Na3BrI2 (space group Immm), (1 0 0)-oriented surface, film 11.0 angstroms in thickness | HSE06 | computed bandgap 4.24 eV